Computed values

Formula	Symmetry	Case	Method	Result
(001) Mn2Ge surface	I4/mmm	12.3 Å film	DFT-PBEsol	electronic DOS in a window of about ±0.2 eV centered on the Fermi energy 0.904 states/eV per atom; spin polarization near the Fermi level 25.71 %; largest single-site spin moment (m_max) 2.510 Bohr magnetons
(100) MoTa2Si2 surface	P4/mbm	9.8 Å film	DFT-PBEsol	electronic DOS in a window of about ±0.2 eV centered on the Fermi energy 0.488 states/eV per atom